crystal  space group  case  functional  CBM effective mass [m0]
AuBr  P42/ncm  sheet, 2 layers  PBE+D3(BJ)  0.76